Computed values

YMg2Zn9 (R-3m)
functional: r2SCAN
real part ε1 of the complex permittivity for 633 nm light: -6.7
ε2 at 633 nm: 33

K3Ag2Br7 (I4/mmm)
functional: r²SCAN+rVV10
real part ε1 of the complex permittivity for 633 nm light: -0.19
ε2 at 633 nm: 1.2

LaMgCo2Ge2 (P4mm)
functional: r2SCAN
real part ε1 of the complex permittivity for 633 nm light: 4.6
ε2 at 633 nm: 17

Sr2Pt2Cu (Immm)
functional: r2SCAN
real part ε1 of the complex permittivity for 633 nm light: -0.67
ε2 at 633 nm: 10

Sr3MgGa (Cmcm)
functional: r2SCAN
real part ε1 of the complex permittivity for 633 nm light: -7.2
ε2 at 633 nm: 8.2

Y3SbP2 (P-3m1)
functional: r2SCAN
real part ε1 of the complex permittivity for 633 nm light: 11
ε2 at 633 nm: 11

Mg2Rh2P (P4/mbm)
functional: r2SCAN
real part ε1 of the complex permittivity for 633 nm light: 8.9
ε2 at 633 nm: 15

MgTiRhZn (P4mm)
functional: r2SCAN
real part ε1 of the complex permittivity for 633 nm light: 8.8
ε2 at 633 nm: 21